melt-quenched amorphous InGaZnO₄ (quench rate 3 K/ps), O atom (neighbours Ga at 1.90 Å (which has 3 O), Zn at 1.95 Å (4 O), Zn at 2.00 Å (4 O), Zn at 2.05 Å (4 O); 2.84 Å from the defect) at an O vacancy (charge +1; the missing O was bonded to 1 Ga and 3 Zn; nearest metals Ga at 1.9 Å, Zn at 2.1 Å, Zn at 2.8 Å, Zn at 3.1 Å and Ga at 3.3 Å) by HSE06 on r2SCAN geometries (remark: not checked against measurements; a learned potential made the glass; it may ionize in a larger cell; this form is never the stable one in HSE06) → ¹⁷O isotropic hfcc -68.3 MHz, ¹⁷O hyperfine principal value (smallest in magnitude) -56.2 MHz, principal ¹⁷O HFCC (middle in magnitude) -56.6 MHz, largest-magnitude ¹⁷O A-tensor principal component -92.3 MHz